Calculated properties

Compound	Space group	Method	Result
hexagonal Cu6YLa2	#191	DFT (r2SCAN)	unscreened Drude plasma frequency ħω_p 4.88 eV; minimum unscreened plasma energy over polarizations 4.30 eV; lowest volume plasmon energy E_p 11.94 eV; localized surface plasmon resonance quality factor −ε_1/ε_2 at 633 nm 1.8; solar absorptivity of the opaque material 31 %; luminous transmittance T_lum for a 10 nm thin film 51 %
tetragonal Pd3Ni4Co	#139	DFT (r2SCAN)	unscreened Drude plasma frequency ħω_p 5.67 eV; minimum unscreened plasma energy over polarizations 5.38 eV; localized surface plasmon resonance quality factor −ε_1/ε_2 at 633 nm 0.89; solar absorptivity of the opaque material 25 %; luminous transmittance T_lum for a 10 nm thin film 22 %; hyperbolic bandwidth 0.00 eV
Na3Ag2Sn4	C2/m	DFT (r2SCAN)	unscreened Drude plasma frequency ħω_p 3.10 eV; minimum unscreened plasma energy over polarizations 2.04 eV; lowest volume plasmon energy E_p 11.43 eV; solar absorptivity of the opaque material 50 %; luminous transmittance T_lum for a 10 nm thin film 15 %; hyperbolic bandwidth 0.00 eV
tetragonal TiRh2Sb	#139	DFT (r2SCAN)	unscreened Drude plasma frequency ħω_p 3.05 eV; minimum unscreened plasma energy over polarizations 2.77 eV; lowest volume plasmon energy E_p 21.78 eV; solar absorptivity of the opaque material 47 %; luminous transmittance T_lum for a 10 nm thin film 19 %; hyperbolic bandwidth 0.00 eV
trigonal In6PtBa2	#164	DFT (r2SCAN)	unscreened Drude plasma frequency ħω_p 3.51 eV; lowest volume plasmon energy E_p 10.53 eV; localized surface plasmon resonance quality factor −ε_1/ε_2 at 633 nm 0.44; solar absorptivity of the opaque material 34 %; luminous transmittance T_lum for a 10 nm thin film 26 %; hyperbolic bandwidth 0.00 eV
cubic AgCu4Sm	#216	DFT (r2SCAN)	unscreened Drude plasma frequency ħω_p 3.28 eV; lowest volume plasmon energy E_p 10.19 eV; localized surface plasmon resonance quality factor −ε_1/ε_2 at 633 nm 0.20; solar absorptivity of the opaque material 38 %; luminous transmittance T_lum for a 10 nm thin film 24 %; interband ε_2 averaged over 800–2500 nm 40
orthorhombic RhSrSb	#62	DFT (r2SCAN)	unscreened Drude plasma frequency ħω_p 3.31 eV; minimum unscreened plasma energy over polarizations 2.81 eV; lowest volume plasmon energy E_p 13.07 eV; localized surface plasmon resonance quality factor −ε_1/ε_2 at 633 nm 0.04; solar absorptivity of the opaque material 49 %; luminous transmittance T_lum for a 10 nm thin film 52 %
monoclinic TaTeS	#11	r2SCAN+rVV10	unscreened Drude plasma frequency ħω_p 2.88 eV; minimum unscreened plasma energy over polarizations 1.57 eV; lowest volume plasmon energy E_p 20.13 eV; solar absorptivity of the opaque material 59 %; luminous transmittance T_lum for a 10 nm thin film 54 %; hyperbolic bandwidth 0.00 eV